First-principles data

Sc-site Ag in NiAs-type ScTe (substituted fraction x = 1/18) was studied in r2SCAN meta-GGA (remark: doubtful: it includes the strain energy of another functional's geometry), where its substitution energy E<sub>sub</sub> equals 1.44 eV. Within BEEF-vdW, TiTaCo2Al4 (Pmm2) is found to have a calculated energy gap of 0.00 eV. Within HSE06 hybrid DFT, a (100) slab of KCuO<sub>2</sub> (Cmcm) (11.2 Å thick) is found to have an E<sub>vac</sub> − E<sub>CBM</sub> of 2.69 eV. A (001) slab of Fe<sub>3</sub>Co<sub>2</sub>Ni<sub>7</sub> (C2) (12.1 Å thick) was studied in r2SCAN meta-GGA, where its work function equals 5.09 eV. Within r2SCAN meta-GGA, a neutral missing Cu atom in CsCuS (Cmcm) (36 atoms per supercell) (remark: doubtful) is found to have a total spin magnetic moment of the cell of 1 μB. Within N12, Ir<sub>12</sub>NiRu<sub>3</sub> (Immm) is found to have a near-Fermi-level density of states (DOS, window half-width ≈ 0.4 eV) of 1.054 states/eV per atom. Within DFT-LDA, Ca-site Hf in CaScSe<sub>2</sub> (P4/mmm) (substituted fraction x = 1/8) (remark: doubtful: it includes the strain energy of another functional's geometry) is found to have a substitution energy E<sub>sub</sub> of 2.09 eV. Within r2SCAN+D3(BJ)-ATM, MgAg<sub>2</sub>SiSSe<sub>3</sub> (Cm) is found to have a calculated maximum bandgap in the neighbourhood of the Fermi energy of 1.344 eV and a calculated occupied-unoccupied gap of 1.344 eV. Within r2SCAN meta-GGA, the (100) face of Cu₂CeSi₂ (I4/mmm, tetragonal) (6.0 Å thick layer) is found to have an average nearest-neighbor distance ⟨d<sub>NN</sub>⟩ of 2.486 Å, a geometric slab thickness excluding atomic radii of 4.223 Å and a shortest interatomic distance d<sub>min</sub> of 2.325 Å. Within DFT (PBEsol), a neutral missing Sc atom in ScRhNi<sub>4</sub> (F-43m) (24 atoms per supercell) is found to have a near-Fermi-level density of states (DOS, window half-width ≈ 0.4 eV) of 1.673 states/eV per atom, a spin polarization near the Fermi level of -31.69 %, a total spin magnetic moment of the cell of 9.186 μB and a largest on-site spin moment of 0.504 μB. Within r2SCAN meta-GGA, Yb<sub>4</sub>H<sub>4</sub>Br<sub>3</sub>Cl (I4mm) is found to have a cell volume per atom of 19.1 Å³/atom. Cs<sub>2</sub>Rb<sub>4</sub>Au<sub>6</sub>SbAs<sub>3</sub> (Pm) was studied in r2SCAN meta-GGA, where its median optical transition energy equals 3.536 eV. Within r2SCAN+D3(BJ)-ATM, a neutral Mo-on-Ti antisite in TiMo<sub>7</sub> (P4/mmm) (32-atom supercell, Ti-rich conditions) is found to have a defect formation energy of 0.60 eV. ScInCrWO8 (P3m1) was studied in HSE06 hybrid DFT, where its optical absorption threshold at 10 per micron equals 3.448 eV, its reflectance at 589 nm equals 11.10 %, its refractive index n (λ = 589 nm) equals 1.999, its extinction coefficient k at 589 nm equals 0.000, its refractive index n (λ = 193 nm) equals 2.366 and its extinction coefficient k at 193 nm equals 1.145. Within HSE06 hybrid DFT, Ga substituting for Tl (site 1 of 2) in TlInBr3 (R3) (1 in 6) is found to have a lattice parameter along the a axis of 7.964 Å, a cell length c of 20.62 Å, a mean dopant-site bond length (CN = 6) of 3.243 Å and a volumetric strain based on volume per atom of -0.735 %. In<sub>3</sub>SnBi (P2<sub>1</sub>/m) was studied in DFT (PBEsol) (remark: without LO-TO splitting), where its highest optical phonon frequency at Γ equals 113 cm⁻¹. V2Mo5 (C2/m) was studied in MACE-MPA-0 (machine-learned potential), where its cell volume per atom equals 15.1 Å³/atom. A neutral vanadium-on-Co antisite in CoVS<sub>3</sub> (P2<sub>1</sub>/m) (30-atom simulation cell, with respect to the elemental phases) was studied in r2SCAN+rVV10 (remark: doubtful), where its defect formation energy equals -1.63 eV. The (101) surface of Ru2CoAl2 (I4/mmm) (9.0 Å film) was studied in HSE06 hybrid DFT, where its calculated energy gap equals 0.00 eV. Within HSE06 hybrid DFT, Sc<sub>2</sub>Zr<sub>2</sub>SeS<sub>5</sub> (Pm) is found to have a near-Fermi-level density of states (DOS, window half-width ≈ 0.4 eV) of 0.211 states/eV per atom and a formation energy referenced to the P-6c2 phases of ScZrSe<sub>3</sub> and ScZrS<sub>3</sub> of 2.799 meV per atom. Within PBEsol+SOC, a two-dimensional (2D) nanosheet of MnC₂O₆ (R3̄, rhombohedral) (1-layer-thick film) is found to have a VBM depth below vacuum of 7.59 eV. HfTiMoNi (P4mm) was studied in optPBE-vdW (remark: doubtful: it includes the strain energy of another functional's geometry), where its ΔH<sub>f</sub> equals -0.28 eV/atom. A (100) slab of CaRuCoSi<sub>2</sub> (I-4m2) (8.0 Å thick) was studied in DFT (PBEsol), where its near-Fermi-level density of states (DOS, window half-width ≈ 0.2 eV) equals 0.706 states/eV per atom. A (100) slab of Nb<sub>2</sub>WMo<sub>8</sub> (C2/m) (7.8 Å thick) was studied in r2SCAN+SOC, where its work function equals 3.90 eV.